Sc3AsTe3 [P21/m], Sb substituting for As, 1 in 4 / BEEF-vdW (remark: doubtful: it includes the strain energy of another functional's geometry) / substitution energy 0.93 eV
NaBGeO4 [I-4], Pb substituting for Na, 1 in 8 / r2SCAN+rVV10+SOC (remark: doubtful: it includes the strain energy of another functional's geometry) / substitution energy 5.49 eV
barium lanthanum silver sulfide BaLaAgS3 [Cmcm, no. 63], Cl incorporated on the S sublattice (5-fold site), 1 in 18 / r2SCAN meta-GGA / substitution energy 0.49 eV
zirconium tin sulfide ZrSnS4, Ga incorporated on the Sn sublattice in a sheet, 1 in 6 / DFT (PBEsol) / substitution energy 0.57 eV
Ba2LaNbO6 [C2/m], Pb substituting for Nb, 1 in 4 / DFT (PBEsol) / substitution energy 8.50 eV
Ba2SrS3 [P-3m1], Ca substituting for Ba, 1 in 18 / HSE06 hybrid DFT (remark: doubtful: it includes the strain energy of another functional's geometry) / substitution energy 0.35 eV
marcasite-type NiSe2, Cu incorporated on the Ni sublattice, 1 in 8 / SevenNet-l3i5 (machine-learned potential) / substitution energy 0.64 eV
Sr4SiGe3 [Pmm2, no. 25], Ga incorporated on the Ge sublattice (site 1 of 3), 1 in 12 / PET-OMat-S (machine-learned potential) / substitution energy 0.34 eV